Calculated properties

According to MACE-MPA-0 (machine-learned potential), Mg3Zn3S2Se4 (space group Cm) (-1% uniaxial strain along [010]) (remark: without LO-TO splitting) has a top zone-centre optical mode of 328 1/cm.